First-principles data

At the MACE-MPA-0 (machine-learned potential) level, ZrNi₄Cu (F4̄3m) shows a formation energy of -0.34 eV/atom.

According to GGA-PBEsol, Ca₂Mg₃Al (R3̄m) has a formation energy of -0.15 eV/atom.

At the r²SCAN level, ordered SnS₀.₇₅Se₀.₂₅ (I4/mmm) shows a formation energy of -0.40 eV/atom.

According to GGA-PBEsol, Rb₃AuBr₂ (I4/mmm) has a formation energy of -1.25 eV/atom.

According to MS2, HfPtZn4 (P6/mmm) (remark: doubtful: it includes the strain energy of another functional's geometry) has a formation energy of -0.39 eV/atom.

According to SevenNet-0 (machine-learned potential), Ba₂H₃I (P3̄m1) has a formation energy of -0.97 eV/atom.

At the r2SCAN+SOC level, Hf₅W (P4/mmm) shows a formation energy of 0.14 eV/atom.

According to TM, CsKLiInCl₆ (P3m1) has a formation energy of -1.80 eV/atom.